First-principles data

Task: estimate the LAK ΔSCF on r²SCAN geometries result for a Ti atom (bonded to 5 N at 2.04 to 2.14 Å and 1 Cl at 2.42 Å; bonded to the added Cl; in the electrode's outer plane) at Cl on O's site (2.3 Å into the amorphous HfO2 from the electrode's outer plane) in a stack of amorphous HfO₂ capacitor with TiN(001) electrodes and 5.2 excess O atoms per nm² (remark: atoms' shifts narrowly missed their lab check; one small model of the interface; the stack has a lower, rebuilt form).
Answer: titanium 2p3/2 photoelectron binding energy E_b below the Fermi level, calibrated to one experimental reference line 455.47 eV and Ti 2p CLS vs. the average BE in the defect-free electrode interior 0.54 eV

Q: What does PW6B95-D3(BJ)//ωB97X-D3(BJ) give for the gas-phase oxidative addition RhCp(CO) + CH3CH2I → Rh(C2H5)CpI(CO) (remark: the same calculation in ωB97M-V missed its lab check on activation energies; backside and radical paths weren't searched)?
A: The ΔH‡ (298 K, singlet path, vs. separated reactants) is -27.2 kJ/mol.

Q: What does RPBE ΔSCF on r²SCAN+rVV10 geometries give for a C atom (bonded to 3 H and C; one of 3 alike) of intact adsorbed AlEt3 on Ir(111), with a quarter layer of O in fcc hollows (2×2) (coverage 0.98 per nm²) (remark: its lab check passed, but had no case like this; at best metastable, as a reacted form is lower)?
A: The binding energy of the C 1s photoemission line (zero at the Fermi level, calibrated using one measured line) is 283.37 eV.

Q: What does r²SCAN-D4//ωB97X-D3(BJ) give for the gas-phase dissociative ionization e⁻ + CuF2 → CuF + F⁺ + 2 e⁻ (remark: not checked against measurements)?
A: The thermochemical threshold at 0 K is 21.55 eV.

Task: estimate the PBEsol + Boltzmann transport with a constant relaxation time result for hcp Ru in P6₃/mmc, hexagonal (at the r2SCAN equilibrium geometry) (remark: the same calculation in r2SCAN missed its lab check on Hall coefficients for a constant mean free path).
Answer: normal Hall coefficient at 295 K (low field along a, negative for n-type conduction) 0.936 ×10⁻¹⁰ m³/C, initial slope dρ_H/dB of the ordinary Hall resistivity at 295 K for B ∥ c (negative if electron-like) 0.808 ×10⁻¹⁰ m³/C and direction-averaged ordinary low-field Hall coefficient R_H at 295 K (negative for electrons) 0.894 ×10⁻¹⁰ m³/C

Task: estimate the r²SCAN+rVV10 result for interstitial Na in alpha-SnO in P4/nmm.
Answer: Bader charge on Na for defect charge state q = +1 0.80 e

Task: estimate the HSE06 on r²SCAN geometries result for an O atom (bonded to 1 In and 2 Ga at 1.82 to 2.15 Å) in amorphous InGaZnO4 of low density (5.24 g/cm³) (defect-free, quenched sample 6) (remark: such values missed their lab check; a learned potential made the glass).
Answer: ¹⁷O quadrupolar coupling constant C_Q 5.78 MHz

Task: estimate the scalar-relativistic r²SCAN result for the Mg + Kr system (two neutral atoms in free space) (lowest electronic state identified).
Answer: highest occupied one-electron energy level at an internuclear separation of 1.1 Å -3.44 eV, highest occupied one-electron energy level at an internuclear separation of 1.2 Å -3.55 eV, highest occupied one-electron energy level at an internuclear separation of 1.3 Å -3.59 eV, highest occupied one-electron energy level at an internuclear separation of 1.4 Å -3.60 eV, highest occupied one-electron energy level at an internuclear separation of 1.5 Å -3.59 eV and highest occupied one-electron energy level at an internuclear separation of 1.6 Å -3.58 eV

Task: estimate the PBEsol on HSE06 geometries result for Cl on As's site in zinc-blende GaAs in F-43m (charge +1, spin 1/2, about C3v symmetry, nucleus: Cl with 3 Ga at 2.58 to 2.60 Å, part of the defect, 3.04 Å from the atom with the most spin) (remark: this charge is never the stable one).
Answer: quadrupolar coupling constant C_Q of chlorine-35 20.0 MHz and spin density integrated over the atom's Voronoi cell 0.065 electrons

Task: estimate the LC-ωPBE-D3(BJ)/SMD//B3LYP-D4 with no outer waters result for [MoO₄]²⁻ + C₆H₆O₂ ⇌ [MoO₃(C₆H₄O₂)]²⁻ + H₂O in water (ligand, in any protonation state: catecholate) (remark: not checked against measurements, and ωB97M-V/SMD's mean absolute error on binding constants is 8.1 log units).
Answer: logarithm of the equilibrium constant (log_10 K) at 25 °C 1.8

Task: estimate the transition-state theory on r²SCAN+rVV10 result for bis(ethylcyclopentadienyl)ruthenium adsorbed on a full inhibitor layer of butyl(dimethylamino)dimethylsilane (bound by SiMe2(nBu)(NMe2) + H* → SiC6H15* + C2H7N; 2.1 per nm²) on amorphous SiO₂ surface with an OH density of 4.1 nm⁻² (surface cell area 1.45 nm², p = 10 Pa) (remark: not checked against measurements; one patch of a glass that a learned potential made; the slab has a lower form; with estimated vibrations).
Answer: log10(equilibrium coverage) of the molecularly adsorbed species at 250 °C, as a fraction of sites and with reactions neglected -8.2

Q: What does LC-ωPBE-D3(BJ)/SMD//B3LYP-D4 give for Ge-Si bond breaking by HF₂⁻(aq) in SiGe modeled as a GeH(GeH₃)(SiH₃)-SiH₃ cluster (extra explicit H2O: 3, etchant: 1 mol/L, pathway: direct, no adduct) (remark: this method missed its lab check; the change with temperature is unreliable; ωB97M-V's barriers for Ge and SiGe are far above those from measured etch rates)?
A: The log10(k_Eyring/s⁻¹) per bond at 80 °C with 1 mol/L etchant is -15.5.